{"compound": "HfMnAs₂", "space_group": "P3m1, #156", "method": "DFT (r2SCAN)", "calculated electronic band gap [eV]": 0.15}
{"compound": "Hf₁₀Ge₉TeO₄₀", "space_group": "C2, #5", "method": "hybrid DFT (HSE06)", "calculated electronic band gap [eV]": 3.86}
{"compound": "Rb₄NaY₂TaO₈", "space_group": "Cmce, #64", "method": "hybrid DFT (HSE06)", "calculated electronic band gap [eV]": 4.57}
{"compound": "CsLi2TaSi4O12", "space_group": "C2", "method": "hybrid DFT (HSE06)", "calculated electronic band gap [eV]": 6.28}
{"compound": "BaLa₆O₄(PO₄)₄", "space_group": "P1̄, #2", "method": "hybrid DFT (HSE06)", "calculated electronic band gap [eV]": 6.66}
{"compound": "Dy3YSe6", "space_group": "R3", "method": "hybrid DFT (HSE06)", "remark": "4f levels left out", "calculated electronic band gap [eV]": 2.84}
{"compound": "InAlS₃", "space_group": "P31c, #159", "method": "hybrid DFT (HSE06)", "calculated electronic band gap [eV]": 2.76}
{"compound": "Hg₃S₂F₂", "space_group": "I2₁3, #199", "method": "hybrid DFT (HSE06)", "calculated electronic band gap [eV]": 3.27}
{"compound": "ScAl₃N₄", "space_group": "Pmn2₁, #31", "method": "hybrid DFT (HSE06)", "calculated electronic band gap [eV]": 5.05}
{"compound": "AcCu₃", "space_group": "P3̄, #147", "method": "r2SCAN+rVV10", "calculated electronic band gap [eV]": 0.00}
{"compound": "Ca₂BN₂H", "space_group": "P4/nmm, #129", "method": "DD-r2SCANH", "calculated electronic band gap [eV]": 3.08}
{"compound": "Na6WN4", "space_group": "P63mc", "method": "r2SCANh", "calculated electronic band gap [eV]": 2.74}